When Sr3Mg4In2 [C2/m] is calculated with DFT-r2SCAN, the reflectance at 450 nm is 47 %, the reflectance at 550 nm is 53 %, the reflectance at 633 nm is 64 % and the reflectance at 650 nm is 66 %. We ran DFT-r2SCAN on Ru6TaSc5 [Cmmm, no. 65] and found that its reflectance at 450 nm is 45 %, its reflectance at 550 nm is 47 %, its reflectance at 633 nm is 44 % and its reflectance at 650 nm is 42 %. We ran DFT-r2SCAN on ZnCu [C2/m, no. 12] and found that its reflectance at 450 nm is 50 %, its reflectance at 550 nm is 67 %, its reflectance at 633 nm is 85 % and its reflectance at 650 nm is 86 %. We ran DFT-r2SCAN on AlCo3 [Fm-3m, no. 225] and found that its reflectance at 450 nm is 51 %, its reflectance at 550 nm is 63 %, its reflectance at 633 nm is 77 % and its reflectance at 650 nm is 77 %. When In3Ir2ZrY2 [Amm2, no. 38] is calculated with DFT-r2SCAN, the reflectance at 450 nm is 51 %, the reflectance at 550 nm is 55 %, the reflectance at 633 nm is 56 % and the reflectance at 650 nm is 56 %. When Zn4Pt5Rh [P4/mmm, no. 123] is calculated with DFT-r2SCAN, the reflectance at 450 nm is 57 %, the reflectance at 550 nm is 61 %, the reflectance at 633 nm is 61 % and the reflectance at 650 nm is 61 %. We ran DFT-r2SCAN on Al3GaIrSr [Pmma, no. 51] and found that its reflectance at 450 nm is 56 %, its reflectance at 550 nm is 55 %, its reflectance at 633 nm is 51 % and its reflectance at 650 nm is 50 %. When ZnAg2La8 [C2/m, no. 12] is calculated with DFT-r2SCAN, the reflectance at 450 nm is 64 %, the reflectance at 550 nm is 68 %, the reflectance at 633 nm is 69 % and the reflectance at 650 nm is 68 %.